{"compound": "YMgB4", "space_group": "Cmmm", "method": "DFT (r2SCAN)", "B0 [GPa]": 161}
{"compound": "AcGeO2N", "space_group": "P21", "method": "hybrid DFT (HSE06)", "calculated electronic band gap [eV]": 4.26}